Calculated properties

1. B2 Li1 Zn1 (#187): PBE density of states within about 0.2 eV of the Fermi energy 0.154 states/eV per atom, avg. Fermi velocity vF 10.40 10⁵ m/s
2. Al1 O6 Pb2 Ta1 (#123), (001) biaxial strain, ε = +1%: r2SCAN hole conductivity effective mass (directional harmonic mean) 0.486 m_e, strain energy 2.502 meV atom⁻¹, mean in-plane stress (negative in compression) 3.665 GPa
3. Bi1 Pd1 (#194): PBE min. optical phonon freq. at Γ (imag. as negative) 84.65 cm⁻¹
4. Ca1 Ga5 (#216): WC volume per atom 19.8 Å^3/atom
5. Mo2 S6 W1 (#8), (001) biaxial strain, ε = +1.5%: PBE0@PBE calculated minimum direct energy gap 1.804 eV
6. Ge2 Hf1 O8 Zr1 (#12), at the lattice parameters of HfZrTi2O8: r2SCAN+D3(BJ) (remark: doubtful) electron band mass 0.84 m_e
7. Ca1 O2 Zn1 (#156): MACE-MPA-0 (machine-learned potential) elastic stiffness c44 23.40 GPa, Poisson's ratio (Hill) 0.385, polycrystalline longitudinal elastic wave velocity vl 5.577 km/s, transverse acoustic velocity vT in polycrystalline form 2.416 km/s, Debye temperature derived from elastic moduli 328.3 K
8. Sb2Se2Te (R-3m), +2% biaxial strain in the (0001) plane: r2SCAN+rVV10 calculated minimum direct energy gap 0.456 eV
9. BiAlO3 (R3m): LDA enthalpy of formation -2.51 eV per atom
10. B1 In1 N1 P1 (#156): PBE+D4 volume per atom 13.8 Å^3/atom
11. Hf1 Nb1 S4, 2D form: PBEsol density of states within about 0.2 eV of the Fermi energy 0.354 states/eV per atom
12. Co1 Ti1 (#221), (001) biaxial strain, ε = -0.75%: MEAM (force field) strain energy 1.411 meV atom⁻¹, mean in-plane stress (negative in compression) -2.399 GPa
13. ordered Ga0.4Al0.6P (#160): BLYP electron band mass 0.15 m_e
14. Bi1 La1 O6 Ru2 (#146): revTPSS density of states within about 0.2 eV of the Fermi energy 0.559 states/eV per atom, near-EF spin polarization -84.30 %, highest spin magnetic moment among all atomic sites 0.858 Bohr magnetons
15. Mg1 Te1 (#186), +3% uniaxial strain parallel to [11-20]: PET-OMat-S (machine-learned potential) strain energy 2.857 meV atom⁻¹, uniaxial tensile stress (negative in compression) 0.943 GPa
16. Ca1 Cd1 Fe4 O8 (#160): PET-OMat-S (machine-learned potential) modulus of rigidity (Hill average) 48.15 GPa, E_VRH 129.2 GPa, elastic stiffness c11 206.7 GPa, elastic stiffness c12 104.0 GPa, elastic stiffness c13 94.02 GPa, elastic stiffness c33 224.2 GPa
17. Al1 Co1 Cu1 W1 (#25): MACE-MPA-0 (machine-learned potential) (remark: doubtful: it relaxed to a cell whose proportions differ from the given one's by over 8%) min. optical phonon freq. at Γ (imag. as negative) 111.3 cm⁻¹
18. Cu1 O2 Sn1 (#99): optB86b-vdW+U volume per atom 15.5 Å^3/atom
19. Al2 Cu5 Ni1 (#166), (11-20) biaxial strain, ε = -2%: WC volume per atom 11.6 Å^3/atom
20. I1 In1 (#63): rev-vdW-DF2 calculated energy band gap 1.24 eV
21. BiAs (R3m), on the lattice of SbAs: LDA density of states within about 0.2 eV of the Fermi energy 0.059 states/eV per atom
22. Ca1 O3 Ru1 (#63): r2SCAN (remark: doubtful) D(EF) 0.448 states/eV per atom
23. CrNbVN3 (P-6): LAK net magnetic moment μ 0.24 μB/atom
24. NdVGa3 (P63/mmc): PBE enthalpy of formation -0.41 eV per atom